Calculated properties

With r2SCAN+U, we obtain for orthorhombic Ba4Mn2O7 (space group Cmce) a mean Bader basin volume (Ba) of 23.5 Å³, a mean Bader basin volume (Mn) of 9.7 Å³ and a mean Bader basin volume (O) of 14.1 Å³.
With DFT (r2SCAN), we obtain for monoclinic Ca2Zn3In (space group Cm) a volume of 22.3 Å³ per atom.
With r2SCAN+rVV10, we obtain for monoclinic K3Ca2NpSe6 (space group C2/m) a formation energy of -1.76 eV per atom.
With DFT (r2SCAN), we obtain for RuB (space group P63/mmc) a nearest neighbours (Ru–B) of 2.19 Å.
With r2SCAN+U shifted to the HSE06 gap, we obtain for rhombohedral Mg2MnWO6 (space group R3) a refractive index at long wavelengths of 2.11, an electronic permittivity of 4.44, a refractive index at 589 nm of 2.21, a birefringence at long wavelengths of 0.019, a birefringence at 589 nm of 0.018 and a Abbe number of 13.
With DFT (r2SCAN), we obtain for Ca2Ni3PtAs4 (space group P-4m2) an electrons per atom (filled shells, As 4p) of 3.9 and a band centre from the Fermi level (filled shells, As 4p) of -4.15 eV.
Calculations on trigonal SrPtNpO6 (space group P-31c) with DFT (r2SCAN) yield an electron effective mass of 6.70 electron masses.
With DFT (r2SCAN), we obtain for monoclinic LiPaVO5 (space group C2/c) a mean Bader charge (Li) of 0.91 e, a mean Bader charge (Pa) of 3.02 e, a mean Bader charge (V) of 2.12 e and a mean Bader charge (O) of -1.21 e.
Calculations on VSe2 (space group R3m) with r2SCAN+rVV10 yield a mean Bader basin volume (V) of 9.9 Å³ and a mean Bader basin volume (Se) of 25.8 Å³.
Calculations on KPb2MoF8 (space group P2/m) with r2SCAN+U yield an electrons per atom (filled shells, Mo 4d) of 3.8, a band centre from the valence band top (filled shells, Mo 4d) of -2.19 eV, an electrons per atom (filled shells, F 2p) of 5.6 and a band centre from the valence band top (filled shells, F 2p) of -3.79 eV.
With r2SCAN+rVV10, we obtain for C5H5Br5 (space group P21/c) an electron effective mass of 3.40 electron masses.
With r2SCAN+rVV10, we obtain for tetragonal InSn2Sb3 (space group I4/mmm) a states at the Fermi level per eV per atom of its element (In 5s) of 0.10, a states at the Fermi level per eV per atom of its element (In 5p) of 0.21, a states at the Fermi level per eV per atom of its element (Sn 5s) of 0.11, a states at the Fermi level per eV per atom of its element (Sn 5p) of 0.26, a states at the Fermi level per eV per atom of its element (Sb 5s) of 0.033 and a states at the Fermi level per eV per atom of its element (Sb 5p) of 0.58.
Calculations on trigonal CaMg3Zn8 (space group P3m1) with DFT (r2SCAN) yield a plasma frequency of 4.70 eV, a rms Fermi velocity of 6.83 ×10⁵ m/s, a resistivity times mean free path of 16.4 ×10⁻¹⁶ Ω m², a lowest plasma frequency of 4.41 eV, a highest plasma frequency of 4.84 eV and a resistivity times mean free path along best axis of 15.5 ×10⁻¹⁶ Ω m².
With DFT (r2SCAN), we obtain for Ca3Pt7Ga2 (space group R-3m) an electrons per atom (filled shells, Pt 5d) of 9.1, a band centre from the Fermi level (filled shells, Pt 5d) of -3.37 eV, an electrons per atom (filled shells, Ga 4s) of 1.3, a band centre from the Fermi level (filled shells, Ga 4s) of -7.32 eV, an electrons per atom (filled shells, Ga 4p) of 2.3 and a band centre from the Fermi level (filled shells, Ga 4p) of -4.30 eV.
Calculations on monoclinic NaGaMo2O8 (space group C2/c) with DFT (r2SCAN) yield an electrons per atom (filled shells, O 2p) of 4.8 and a band centre from the valence band top (filled shells, O 2p) of -1.79 eV.
With r2SCAN+U, we obtain for orthorhombic ZnMnSnO4 (space group Imma) a gap slope with pressure of 5.1 meV/GPa, a theoretical gap slope with log volume of -0.77 eV, a theoretical least direct gap slope with log volume of -0.74 eV, a log moment slope with log volume of 0.08 and a hydrostatic bulk modulus of 150 GPa.
With DFT (r2SCAN), we obtain for Sr2NiPt3Si4 (space group P-4m2) a volume of 17.9 Å³ per atom.
With DFT (r2SCAN), we obtain for cubic HfNiRuAl (space group F-43m) an interband ε2 (0.5 eV) of 33, an interband ε2 (0.75 eV) of 39, an interband ε2 (1 eV) of 20, an interband ε2 (1.25 eV) of 18, an interband ε2 (1.5 eV) of 18 and an interband ε2 (2 eV) of 14.
With r2SCAN+rVV10, we obtain for trigonal Ce2GeCl2 (space group P-3m1) a hole mass (in the ab plane) of 26 m_e.
Calculations on hexagonal Zn3Al4 (space group P6/mmm) with DFT (r2SCAN) yield a volume of 15.7 Å³ per atom.
Calculations on tetragonal Cs2PaOBr5 (space group I4mm) with r2SCAN+rVV10 yield a hole mass (in the ab plane) of 2.7 m_e and a hole mass (along c) of 1.5 m_e.
With DFT (r2SCAN), we obtain for monoclinic LaCoZn3 (space group P2_1/m) a magnetisation of 0.20 T and a spin polarisation at Fermi level of -11 %.
With DFT (r2SCAN), we obtain for tetragonal La2CuGa (space group P4/mmm) an interband ε2 (0.5 eV) of 43, an interband ε2 (0.75 eV) of 29, an interband ε2 (1 eV) of 41, an interband ε2 (1.25 eV) of 40, an interband ε2 (1.5 eV) of 29 and an interband ε2 (2 eV) of 22.
Calculations on orthorhombic La3Pt2Ga9 (space group Immm) with DFT (r2SCAN) yield a states at the Fermi level per eV per atom of its element (La 5d) of 0.56, a states at the Fermi level per eV per atom of its element (La 4f) of 0.071, a states at the Fermi level per eV per atom of its element (Pt 5d) of 0.22, a states at the Fermi level per eV per atom of its element (Ga 4s) of 0.043 and a states at the Fermi level per eV per atom of its element (Ga 4p) of 0.20.